We ran HSE06-D3(BJ)//r²SCAN+rVV10 on the etch step *GaF + HCl(g) → *GaF-Cl + H (on 1 N) (HCl splitting its H-Cl bond) on GaN(10-10) with all outermost Ga and N atoms singly capped by F and H respectively (periodic slab with a lateral area of 0.99 nm²) (remark: not checked against measurements) and found that its adsorption energy ΔE_ads of the unreacted species (more negative = more strongly bound) is -0.46 eV and its energy change on forming the product from the separated reactants is 0.42 eV.
When Ca-substituted InP (F-43m, 3.12% Ca occupancy on the In site, 6.1×10²⁰ cm⁻³) (ordered neutral dopants, r2SCAN+rVV10 lattice parameters of the pristine host, spin-orbit coupling neglected) is calculated with HSE06 on r²SCAN geometries (remark: not checked against measurements), the ΔE_VBM (doped minus undoped, host cores aligned) is 0.041 eV, the spectral weight P_Km(k) of the valence band edge state is 97 %, the calcium character of the valence band edge is 1.4 %, the E_C(doped) − E_C(undoped) with the host cores aligned is 0.086 eV, the fraction of spectral weight preserved at the conduction band edge is 94 % and the Ca contribution to the conduction band minimum is 0.1 %.
When aluminum on the indium site near the interface of a-Al2O3 on a-In3GaZn2O8 (depth in a-Al2O3 = 0.1 Å, relative to interface 1) is calculated with DFT (r2SCAN) (remark: one site in one model; one charge is only metastable; the glass itself may hold the carrier; involves a charge at which the stack's own anions bond to each other; the same calculation in HSE06 missed its lab check), the +2/+1 trap level above the valence band edge of amorphous In3GaZn2O8 is 0.08 eV and the +2/0 trap level above the valence band edge of amorphous In3GaZn2O8 is 0.05 eV.
When a Ga atom (bonded to 4 O; 3.78 Å from the defect) at interstitial H (charge -1; as H on metal; nearest metals In at 1.7 Å, Ga at 2.7 Å, In at 2.8 Å, Ga at 2.8 Å and Ga at 3.4 Å) in amorphous In-Ga-O with In:Ga = 1:1 is calculated with DFT (r2SCAN) (remark: not checked against measurements; a learned potential made the glass; usually not the lowest form at this charge; without the cell's charged background, about 0.2 eV higher per unit of positive charge; with the core hole its sign may differ), the Ga 1s binding energy shift without final-state effects, relative to the Ga average in the defect-free film is -0.06 eV and the initial-state contribution to the Ga 1s binding energy shift, referenced to the same atom with no defect present is 0.05 eV.
We ran r²SCAN+rVV10 on a surface In atom (bonded to 5 O, and to O of the adsorbate; 1.4 Å below the adsorbate-free surface's top heavy atom; one of 2 alike) beside the adsorbed product of the step OH* + HCOOH → O2CH* + H2O on hydroxylated bixbyite In2O3(111), with 3.4 bridging OH per nm² (coverage 0.56 per nm²) (remark: the product may have lower forms) and found that its min. In-O bond distance is 2.11 Å, its longest In–O bond length is 2.32 Å and its interatomic distance of the In-O bond (substrate to adsorbate) is 2.21 Å.
We ran hybrid DFT (HSE06) on substitutional Ru on the Ga site in GaP (charge -1, spin 1, about C3v symmetry, nucleus: Ga with 4 P at 2.34 to 2.37 Å, 3.85 Å from the atom with the most spin, mean of 6 alike) (remark: the ground state is unsure; the isotropic part lacks core polarization) and found that its ⁶⁹Ga isotropic hyperfine coupling is 65.8 MHz and its Ga-69 dipolar hyperfine constant A_dip (A∥ = A_iso + 2A_dip) is 2.61 MHz.
When a free-standing (001) slab of polar orthorhombic (Pca21) ZrO2 with 6 cation layers (c-axis polarization, (1×2) surface cell, passivated with 2 OH⁻ at the positive polar face and 2 H⁺ at the negative polar face, 1 La on Zr sites plus 1 H interstitials in a 53 Å² cell, dopants in the top cation layer at the negative polar face) is calculated with r²SCAN+rVV10 (remark: not checked against measurements; sensitive to the arrangement of H), the doping-induced shift of the vacuum level at the positive polar face relative to that at the negative polar face is 0.38 eV.
We ran PBEsol on r²SCAN+rVV10 geometries on a ferroelectric Pca2_1 Hf0.5Zr0.5O2(001) film sandwiched between N-terminated TiN(111) electrodes under short-circuit conditions (8 cation layers thick, ordered alloy, rock-salt TiN strained to match the film, abrupt interfaces, single domain, polarization referenced to cubic fluorite, 1/2 extra H per outermost cation at the top interface, polarization pointing toward that interface) (remark: the same calculation in HSE06 missed its lab check; an electrode reconstructed) and found that its Schottky barrier for electrons Φ_Bn (P away from the contact) is 2.34 eV, its conduction-band offset from the electrode Fermi level (P toward the interface) is 3.58 eV, its Schottky barrier for holes Φ_Bp (P away from the contact) is 1.73 eV and its φ_Bp at the interface where P points from the film into the electrode is 0.50 eV.